DFT results

formula, space group, functional, energy of formation [eV/atom]
SnB2O3F2, "P31m, No. 157", rev-vdW-DF2, -2.47
Na4NiO4, "P-1, No. 2", r2SCAN+U, -1.31
Gd3CdAlS7, "P6_3, No. 173", r2SCAN, -1.84
ThCu4Al8, I4/mmm, r2SCAN, -0.30
Sm3CdN, "Pm-3m, No. 221", HSE06, -0.84
SrSn2O3, "P2_1/c, No. 14", r2SCAN, -1.99
RbBiSiS4, "P2_1/c, No. 14", r2SCAN+rVV10, -0.94
Hf3SiC, "Cmcm, No. 63", r2SCAN, -0.88